Simulation summary

When monoclinic LuSc3H4O4Se4 (Cm, monoclinic) is calculated with BEEF-vdW (remark: doubtful: it includes the strain energy of another functional's geometry), the LuHOSe–ScHOSe mixing energy (P21/m endmembers as reference) is 3.768 meV atom⁻¹.